{"formula": "fluorinated rutile GeO2(110), with 5.6 terminal F and 5.6 bridging F per nm²", "case": "recoil ejection of F from the surface, kick along the outward normal to the F atom, which has 1 F-Ge bond to the surface and is outermost, 1.07 nm² cell at 0 K, one trajectory after a recoil of 5.418 eV", "xc": "r2SCAN molecular dynamics", "maximum restoring force on the F atom [eV/Å]": 4.20, "height gained by the fluorine atom at the force maximum [angstrom]": 0.44, "zenith angle of the direction of travel as the ejected F clears the surface [deg]": 0, "in-plane kinetic energy of F on leaving the surface [eV]": 0.00, "kinetic energy of the substrate when F clears the surface [eV]": 0.11, "max. displacement in the slab as the F gets clear [angstrom]": 0.19}
{"formula": "F-modified TiN(100) (N → 3 F, 2.8 per nm²), initially bare", "case": "recoil ejection of F from the surface, kick along the outward normal to the F atom, which has 4 F-Ti bonds to the surface and lies 2.13 Å below the highest atom, 0.71 nm² cell at 0 K, one trajectory after a recoil of 7.93 eV", "xc": "r2SCAN molecular dynamics", "remark": "the fragment may still share charge with the slab where its flight was stopped", "maximum restoring force on the F atom [eV/Å]": 2.72, "height gained by the fluorine atom at the force maximum [angstrom]": 1.43, "zenith angle of the direction of travel as the ejected F clears the surface [deg]": 26, "in-plane kinetic energy of F on leaving the surface [eV]": 0.43, "kinetic energy of the substrate when F clears the surface [eV]": 0.32, "max. displacement in the slab as the F gets clear [angstrom]": 0.27}